When CdS (space group No. 136) is calculated with DFT-PBEsol, the c44 is 13.12 GPa.
When Hf2Ge (space group No. 189) is calculated with DFT (r2SCAN), the cell length a is 7.335 Å and the c-axis lattice parameter is 3.751 Å.
We ran HISS on neutral B_i in Y3AsS2 (space group No. 71) (30-atom cell) and found that its electronic DOS in a window of about ±0.4 eV centered on the Fermi energy is 0.295 states/eV per atom.
We ran DFT-PBEsol on Ru2MgGe2 (space group No. 139) and found that its formation energy per atom is -0.23 eV per atom.